Computed values

Within r2SCAN+rVV10, an unsupported (110) nanosheet comprising 8 cationic layers of m-ZrO<sub>2</sub> (P21/c) (2x1 slab supercell without adsorbates) (remark: not checked against measurements) is found to have an effective coordination number in cation layer 1 (counted from the surface, mean of both faces) of 5.3, an effective coordination number in cation layer 2 (counted from the surface, mean of both faces) of 6.5, an effective coordination number in cation layer 3 (counted from the surface, mean of both faces) of 6.7 and an effective coordination number in cation layer 4 (counted from the surface, mean of both faces) of 6.7.

Within r2SCAN+rVV10, an unsupported (111) nanosheet comprising 5 cationic layers of m-Hf<sub>0.5</sub>Zr<sub>0.5</sub>O<sub>2</sub> (P21/c) (1 HCl adsorbed on each side of the slab per 49 Å² cell, alternating Hf and Zr cation planes) (remark: not checked against measurements; sensitive to the arrangement of H) is found to have an effective coordination number in cation layer 1 (counted from the face with the higher vacuum level) of 5.9, an effective coordination number in cation layer 2 (counted from the face with the higher vacuum level) of 6.6, an effective coordination number in cation layer 3 (counted from the face with the higher vacuum level) of 6.7, an effective coordination number in cation layer 4 (counted from the face with the higher vacuum level) of 6.6 and an effective coordination number in cation layer 5 (counted from the face with the higher vacuum level) of 5.9.

an unsupported 6-cation-layer (100) slab cleaved from ferroelectric o-HfO<sub>2</sub> (Pca21) (bulk P along [001], HCl surface density of 1 per 25 Å² on each of the two faces) was studied in r2SCAN+rVV10 (remark: not checked against measurements), where its effective coordination number in cation layer 1 (counted from the surface, mean of both faces) equals 6.1, its effective coordination number in cation layer 2 (counted from the surface, mean of both faces) equals 6.6 and its effective coordination number in cation layer 3 (counted from the surface, mean of both faces) equals 6.7.